First-principles data

[r2SCAN+rVV10] NbMnPtAl [F-43m]: E_f = -0.41 eV atom⁻¹
[DFT (PBEsol)] tetragonal PuAl [#123]: bulk elastic modulus = 59 GPa
[PET-OMAD-S (machine-learned potential)] rhombohedral Mg5ZnSSe5 [#146]: C44 = 14.24 GPa, Poisson's ratio (Hill) = 0.364, isotropic aggregate VP = 4.542 km/s, transverse sound velocity vt of the polycrystalline aggregate = 2.101 km/s, ΘD (elastic) = 241.3 K
[DFT (PBEsol)] tetragonal CoPt2Ni3Si6 [#99], +1% strain along the [110] axis, no transverse cell relaxation: electronic DOS in a window of about ±0.4 eV centered on the Fermi energy = 0.302 states/eV per atom, E_strained − E_unstrained = 1.237 meV/atom, longitudinal stress in uniaxial tension (+) or compression (−) = 3.254 GPa
[r2SCAN+rVV10] monoclinic PtTaNbTe6 [#8], biaxial ε∥ = +3%, (001) plane: electronic DOS in a window of about ±0.2 eV centered on the Fermi energy = 0.245 states/eV per atom, E_strained − E_unstrained = 10.29 meV/atom, direction-averaged in-plane stress σip (positive for tension) = 1.896 GPa
[DFT (r2SCAN)] rhombohedral Hf2ZrN2 [#160], under 5 GPa pressure: average volume per atom = 13.7 Å^3/atom
[DFT (PBEsol)] monoclinic Co2Cu5Ni5 [#12], biaxial ε∥ = +1.5%, (001) plane: degree of spin polarisation around EF = -53.47 %, max. atomic spin moment ms = 1.729 μB, E_strained − E_unstrained = 3.126 meV/atom, direction-averaged in-plane stress σip (positive for tension) = 2.978 GPa
[DFT (PBEsol)] Cr2In2C [P63/mmc]: E_f = 0.01 eV atom⁻¹
[SevenNet-l3i5 (machine-learned potential)] ZrNbSi [P-62m]: lowest zone-center optical phonon frequency (negative if imaginary) = 101.1 cm-1
[DFT (r2SCAN)] trigonal Ba2NiF6 [#164]: net magnetization = 0.22 μB per atom
[vdW-DF-cx] tetragonal AgBiTe2 [#123]: E_f = 0.03 eV atom⁻¹
[PET-MAD-S 1.6 (machine-learned potential)] monoclinic ordered Zr0.5Ti0.5N [#5], biaxial ε∥ = -1.5%, (010) plane: average volume per atom = 10.7 Å^3/atom